compound & space group & case & functional & calculated minimum direct band gap [eV] \\
\hline
hexagonal AlS (aluminum sulfide) & P63/mmc, No. 194 & lattice fixed to that of GaS & r²SCAN & 2.732 \\